DFT results

According to r²SCAN, Ga on the Al site next to an O vacancy defect in alpha-Al<sub>2</sub>O<sub>3</sub> (R-3c, No. 167) (N↑ − N↓ equivalent to 1 μB at q = +1 and 0 μB at q = 0) (remark: one charge is never the lowest (negative U); such barriers missed their lab check, and real ones can be far lower) has a classical e⁻ capture barrier (CCD curve crossing, q<sub>initial</sub> = +1) of 2.04 eV, an activation barrier for capture of an electron at charge +1, Marcus model of 1.27 eV, a ΔE<sub>b</sub> for hole capture, q = 0 (classical, from potential energy curves along the configuration coordinate) of 0.11 eV and a Marcus hole-capture barrier, q = 0 of 0.07 eV. According to HISS, P on the Si site next to a Si vacancy defect in α-quartz SiO<sub>2</sub> (P3<sub>2</sub>21, No. 154) (N↑ − N↓ equivalent to 2 μB at q = +1 and 1 μB at q = 0) (remark: one vibration describes it poorly; from an extrapolated curve; such barriers missed their lab check, and real ones can be far lower) has a ΔE<sub>b</sub> for hole capture, q = 0 (classical, from potential energy curves along the configuration coordinate) of 0.10 eV. According to HSE06, Al on the Ga site next to Li on the Zn site in InGaZnO<sub>4</sub> (P2/m, No. 10) (cation-ordered structure, total magnetic moment 1 μB for q = 0 and 0 μB for q = -1) (remark: the pair isn't bound at some charges; the carrier changes its orbital on the way; such barriers missed their lab check, and real ones can be far lower) has a classical e⁻ capture barrier (CCD curve crossing, q<sub>initial</sub> = 0) of 0.31 eV. At the r²SCAN level, Sr on the Hf site next to an O vacancy defect in m-HfO<sub>2</sub> (O site, CN = 3 (Hf), d<sub>avg</sub> = 2.08 Å, M = 0 μB (q = 0), 1 μB (q = -1)) (remark: the host also self-traps holes; such barriers missed their lab check, and real ones can be far lower) shows a ΔE<sub>b</sub> for hole capture, q = -1 (classical, from potential energy curves along the configuration coordinate) of 1.42 eV and a Marcus hole-capture barrier, q = -1 of 1.06 eV. According to r²SCAN, Ca on Ga's site next to a vacancy of Ga in β-Ga2O3 (C2/m) (on the Ga site with 4 O neighbours at a mean 1.84 Å and the Ga site with 6 O neighbours at a mean 2.00 Å, net spin 1 μB at charge -1 and 0 μB at charge -2) (remark: one charge is never the lowest (negative U); the carrier changes its orbital on the way; such barriers missed their lab check, and real ones can be far lower) has a classical e⁻ capture barrier (CCD curve crossing, q<sub>initial</sub> = -1) of 0.00 eV and an activation barrier for capture of an electron at charge -1, Marcus model of 0.01 eV. At the DD-r2SCAN level, Ag on the Ge site in rutile GeO<sub>2</sub> (P4<sub>2</sub>/mnm, No. 136) (N↑ − N↓ equivalent to 2 μB at q = -1 and 1 μB at q = -2) (remark: from an extrapolated curve; such barriers missed their lab check, and real ones can be far lower) shows a classical e⁻ capture barrier (CCD curve crossing, q<sub>initial</sub> = -1) of 0.07 eV. According to HSE06, Mg on the Al site next to a H interstitial defect in wurtzite AlN (P6<sub>3</sub>mc, No. 186) (spin magnetic moments of 0 and 1 μB in charge states 0 and -1, respectively, metastable in charge state -1) (remark: one charge is never the lowest (negative U); one vibration describes it poorly; from an extrapolated curve; such barriers missed their lab check, and real ones can be far lower) has a classical e⁻ capture barrier (CCD curve crossing, q<sub>initial</sub> = 0) of 0.58 eV, an activation barrier for capture of an electron at charge 0, Marcus model of 0.52 eV and a Marcus hole-capture barrier, q = -1 of 0.41 eV. At the HISS level, P on the N site next to a N vacancy defect in alpha-GaN (N↑ − N↓ equivalent to 0 μB at q = +3 and 1 μB at q = +2) (remark: one charge is never the lowest (negative U); such barriers missed their lab check, and real ones can be far lower) shows a classical e⁻ capture barrier (CCD curve crossing, q<sub>initial</sub> = +3) of 1.49 eV, an activation barrier for capture of an electron at charge +3, Marcus model of 1.26 eV, a ΔE<sub>b</sub> for hole capture, q = +2 (classical, from potential energy curves along the configuration coordinate) of 0.00 eV and a Marcus hole-capture barrier, q = +2 of 0.00 eV.